DFT results

reaction [Pt(C₂H₈N₂)(H₂O)₂]²⁺ + C₂H₈N₂ ⇌ [Pt(C₂H₈N₂)₂]²⁺ + 2 H₂O in aqueous solution, ligand, in any protonation state: ethylenediamine / LC-ωPBE-D3(BJ)/SMD//B3LYP-D4 with no outer waters (remark: the same calculation in ωB97M-V/SMD missed its lab check; the method's mean absolute error on like measurements is 10.4 log units) / log stability constant (log₁₀ K) at 25 °C 31.8
anation of [Fe(H₂O)₆]³⁺ by C₇H₅O₂⁻ in aqueous medium to yield [Fe(C₇H₅O₂)(H₂O)₅]²⁺ and H₂O, ligand, in any protonation state: benzoate / ωB97M-V/C-PCM//B3LYP-D4 with no outer waters (remark: the same calculation in ωB97M-V/SMD missed its lab check) / log stability constant (log₁₀ K) at 25 °C 22.9